Simulation summary

Within r²SCAN, the (001) surface plane of Ga2ZnCu3Ni8Ge5 (Amm2, orthorhombic) (remark: on the Ga side of (001), with the saddle 0.25 eV below the gas) is found to have a barrier to splitting gaseous H2 in r2SCAN of 0 eV.
The (010) surface plane of hafnium zirconate (HfZrO4) (P2/c, monoclinic) was studied in r²SCAN (remark: on (010), next to O and Zr), where its barrier to splitting gaseous H2 in r2SCAN equals 0.6 eV, its barrier to splitting adsorbed H2 in r2SCAN equals 0.75 eV, its transition-state energy for splitting H2 in r2SCAN equals 0.60 eV and its energy of H2's fragments side by side in r2SCAN equals 0.32 eV.
Within r²SCAN, the (112) surface plane of InCu4Ni2Sb (P-4m2, tetragonal) (remark: on (112), nearest to Ni) is found to have a barrier to splitting gaseous H2 in r2SCAN of 0.12 eV.
Within r²SCAN, the (001) surface of BaIr3O6 (Cmcm) (remark: on (001), next to Ba and O) is found to have a barrier to splitting gaseous H2 in r2SCAN of 0.59 eV, a barrier to splitting adsorbed H2 in r2SCAN of 0.75 eV and a transition-state energy for splitting H2 in r2SCAN of 0.59 eV.
The (001) surface plane of In2Pr5As4 (I4/mmm, tetragonal) was studied in r²SCAN (remark: on the Pr side of (001), next to Pr), where its barrier to splitting gaseous H2 in r2SCAN equals 0.83 eV, its barrier to splitting adsorbed H2 in r2SCAN equals 0.98 eV and its transition-state energy for splitting H2 in r2SCAN equals 0.83 eV.
Within r²SCAN, the (112) surface of D022 VAl3 (I4/mmm) (remark: on (112), with the saddle 0.71 eV below the gas) is found to have a barrier to splitting gaseous H2 in r2SCAN of 0 eV.
The (001) surface plane of Zr3Ge4SbTe (Amm2, orthorhombic) was studied in r²SCAN (remark: on the first side of (001), next to Te and Zr), where its barrier to splitting gaseous H2 in r2SCAN equals 1.92 eV and its transition-state energy for splitting H2 in r2SCAN equals 1.92 eV.
Within r²SCAN, the (001) surface of Ga38As33 (P-4m2) (remark: on the second side of (001), nearest to Ga) is found to have a barrier to splitting gaseous H2 in r2SCAN of 0.49 eV and a transition-state energy for splitting H2 in r2SCAN of 0.49 eV.
The (001) surface plane of ZnTi2Sb3 (P-4m2, tetragonal) was studied in r²SCAN (remark: on (001), next to Sb and Ti), where its barrier to splitting gaseous H2 in r2SCAN equals 1.03 eV, its transition-state energy for splitting H2 in r2SCAN equals 1.03 eV and its energy of H2's fragments side by side in r2SCAN equals 0.44 eV.
Within r²SCAN, the (010) surface plane of TaLaBa2O6 (P2_1/c, monoclinic) (remark: on (010), with the saddle 0.05 eV below the gas) is found to have a barrier to splitting gaseous H2 in r2SCAN of 0 eV.